Calculated properties

| crystal | system | method | remark | result |
|---|---|---|---|---|
| amorphous Si3N4 with 4.3×10¹⁴ cm⁻² NH2 and 4.3×10¹⁴ cm⁻² NH | dicobalt hexacarbonyl tert-butylacetylene adsorbed, in-plane cell area 1.16 nm² | transition-state theory on optB88-vdW//r2SCAN+rVV10 | not checked against measurements; a lower, reacted state exists; one patch of a glass that a learned potential made; the slab has a lower form | Arrhenius activation energy of molecular desorption (250 °C) 1.04 eV; log10 of the rate constant of molecular desorption in s⁻¹ (150 °C) 6.4; log10 of the rate constant of molecular desorption in s⁻¹ (250 °C) 8.8; log10 of the rate constant of molecular desorption in s⁻¹ (350 °C) 10.4; log10 of the rate constant of molecular desorption in s⁻¹ (450 °C) 11.5 |
| clean (110) surface of tungsten | H2O adsorbed on a full inhibitor layer of butyltrihydroxysilane (bound by Si(nBu)(OH)3 → SiC4H11O3* + ½ H2; 5.4 per nm²), in-plane cell area 1.48 nm² | transition-state theory on r2SCAN+rVV10 | this method missed its lab check on layers' densities and losses; includes a rearrangement of the surface | Arrhenius activation energy of molecular desorption (250 °C) 0.49 eV; log10 of the prefactor of molecular desorption in s⁻¹ (250 °C) 16.9; log10 of the rate constant of molecular desorption in s⁻¹ (150 °C) 11.0; log10 of the rate constant of molecular desorption in s⁻¹ (250 °C) 12.2; log10 of the rate constant of molecular desorption in s⁻¹ (350 °C) 12.9 |
| bare TiN(100) slab | tricarbonyl(trimethylenemethane)ruthenium adsorbed on a full inhibitor layer of diethyl sulfide (bound by Et2S → C2H5S* + C2H5*; 2.2 per nm²), in-plane cell area 1.78 nm² | transition-state theory on optB88-vdW//r2SCAN+rVV10 | not checked against measurements; with estimated vibrations | Arrhenius activation energy of molecular desorption (250 °C) 1.06 eV; log10 of the rate constant of molecular desorption in s⁻¹ (150 °C) 6.8; log10 of the rate constant of molecular desorption in s⁻¹ (250 °C) 9.2; log10 of the rate constant of molecular desorption in s⁻¹ (350 °C) 10.8 |
| amorphous SiO2 with 4.1 OH per 100 Å² of surface | bis(ethylcyclopentadienyl)ruthenium adsorbed on a full inhibitor layer of phenol (bound by phenol + OH* → C6H5O* + H2O; 4.1 per nm²), in-plane cell area 1.45 nm² | transition-state theory on optB88-vdW//r2SCAN+rVV10 | not checked against measurements; one patch of a glass that a learned potential made; the slab has a lower form; with estimated vibrations | Arrhenius activation energy of molecular desorption (250 °C) 1.05 eV; log10 of the rate constant of molecular desorption in s⁻¹ (150 °C) 5.7; log10 of the rate constant of molecular desorption in s⁻¹ (250 °C) 8.2; log10 of the rate constant of molecular desorption in s⁻¹ (350 °C) 9.8 |